First-principles data

formula & case & theory & remark & result \\
\hline
reaction Ir(CH2CHCHCH2)(Cp)* → Ir(CH2CHCCH2)(Cp)* + H* on Ir(111) precovered with 5.6 CO per nm² & surface cell area 1.61 nm² & harmonic transition-state theory on RPBE//rev-vdW-DF2 & the barrier may be too low, as DFT didn't follow the whole path; the saddle is mainly another motion than the bond's breaking; may be too fast, as any rise to the separated fragments isn't counted; the reactant is unbound in this method, so this means little & log10 of the rate constant of the forward reaction in s⁻¹ at 200 °C 7.3; log10 of the rate constant of the forward reaction in s⁻¹ at 300 °C 8.3; log10 of the rate constant of the forward reaction in s⁻¹ at 400 °C 9.0 \\
reaction RuO(PhEt)* → Ru(PhEt)* + O* on Ru(10-11) & PhEt: ethylbenzene & harmonic transition-state theory on rev-vdW-DF2 & this method missed its lab check on barriers; an adsorbate's ring lies on the surface, and has nearly left its metal & log10 of the rate constant of the forward reaction in s⁻¹ at 200 °C 8.8; log10 of the rate constant of the forward reaction in s⁻¹ at 300 °C 9.7; log10 of the rate constant of the forward reaction in s⁻¹ at 400 °C 10.3 \\
the reaction Rh(acac)(cod)* → Rh(acac)* + cod* on Rh(111) precovered with 5.7 CO per nm² & 1.57 nm² cell, acac: acetylacetonate, cod: 1,5-cyclooctadiene & harmonic transition-state theory on optB88-vdW//rev-vdW-DF2 & the same calculation in rev-vdW-DF2 missed its lab check on clean surfaces' barriers; only an estimate, as no saddle converged; may be too fast, as any rise to the separated fragments isn't counted & log10 of the rate constant of the forward reaction in s⁻¹ at 200 °C -11.7; log10 of the rate constant of the forward reaction in s⁻¹ at 300 °C -7.2; log10 of the rate constant of the forward reaction in s⁻¹ at 400 °C -3.9; base-10 logarithm of the reaction probability per incident gas molecule at 300 °C, if not blocked by the layer -0.3 \\
dissociation of adsorbed CH$_3$OH into adsorbed CH$_3$ and OH on Mo(110) with 2.3 ethylcyclopentadienyl (EtCp) per nm² already adsorbed & surface cell area 1.75 nm² & harmonic transition-state theory on RPBE//rev-vdW-DF2 & the reactant is unbound in this method, so this means little & log10 of the rate constant of the forward reaction in s⁻¹ at 200 °C -2.7; log10 of the rate constant of the forward reaction in s⁻¹ at 300 °C -0.1; log10 of the rate constant of the forward reaction in s⁻¹ at 400 °C 1.8 \\